Simulation summary

r²SCAN+D3(BJ)-ATM gives V9Te8 in P1 a near-Fermi-level density of states (DOS, window half-width ≈ 0.4 eV) of 0.612 states/eV per atom.